Computed values

compound & system & functional & remark & relative reduction in κ$_{ph}$ (300 K) [%] & 1/κ$_{defective}$ − 1/κ$_{pristine}$ at 300 K [m K/kW] \\
\hline
beta-SiC & substitutional Sb on the Si site, charge +1, no free-carrier scattering, 1e20 defects/cm³ & HSE06 (partly with r²SCAN force constants) + T-matrix and Boltzmann transport & the same calculation in r2SCAN missed its lab check on dopants that give free carriers; the defect's scattering is probably a little low; may not be converged in the phonon mesh; from a small supercell, whose images affect the defect strongly & 61 & 2.9 \\